Q: What does HSEsol give for a CdMgSSe(100) slab [Pmn21, orthorhombic] (film thickness 10.4 Å)?
A: The E_vac − E_VBM is 6.6 eV.

Task: estimate the DFT-HSE06 result for the (10-10) surface of Fe2Co3Ga [P-3m1] (6.9 Å film).
Answer: electronic density of states near the Fermi level (within about 0.2 eV) 0.162 states/eV per atom and maximum site-projected spin moment 3.433 μB

Task: estimate the DFT-r2SCAN result for substitutional tin on the gallium site (site 1 of 2) in Ga4CaO7 [C2/c, monoclinic] (sublattice concentration 1/8).
Answer: lattice parameter along the a axis 13.60 Å, cell parameter along the b axis 9.354 Å, c-axis length 5.626 Å, mean dopant–neighbour distance over the 4 closest atoms 2.067 Å and per-atom volume change ΔV/V0 4.533 %

Q: What does EAM (force field) give for Ni7Pd3Fe2 [Cmmm, orthorhombic]?
A: The Hill-averaged shear modulus GH is 52.10 GPa, the VRH Young's modulus is 139.9 GPa, the maximum phonon frequency at Γ (simulation cell) is 276.0 cm⁻¹, the formation energy referenced to the Cmmm phases of Fe5Ni7 and Pd5Ni7 is -12.44 meV per atom, the Voigt-Reuss-Hill Poisson ratio ν_VRH is 0.343 and the longitudinal wave velocity of the polycrystalline aggregate is 4.775 km s⁻¹.

Task: estimate the rev-vdW-DF2 result for Li substituting for Ag in AgCd [Pm-3m] (25% Li).
Answer: electronic density of states near the Fermi level (within about 0.4 eV) 0.261 states/eV per atom

Q: What does r²SCAN+SOC give for a neutral missing gallium atom (4-fold site) in BiGa3Pt4Sr2 [C222, orthorhombic] (supercell size: 30 atoms, reference: pure elements) (remark: doubtful: it includes the strain energy of another functional's geometry)?
A: The E_f is 0.6 eV.

Task: estimate the BLYP result for substitutional iridium on the niobium site in indium niobate [P2/c, monoclinic] (sublattice concentration 1/4) (remark: doubtful: it includes the strain energy of another functional's geometry).
Answer: substitutional energy 8.0 eV

Q: What does DFT-PBEsol give for Zn substituting for Ge in Hf2Ge [I4/mcm] (1 in 8)?
A: The electronic density of states near the Fermi level (within about 0.4 eV) is 0.588 states/eV per atom.